formula, functional, remark, activation energy Q for solute diffusion [eV]
Sb impurity in Cu at 290 °C and +1 GPa, PBEsol energies in the five-frequency model, positive pressure is hydrostatic tension, 1.68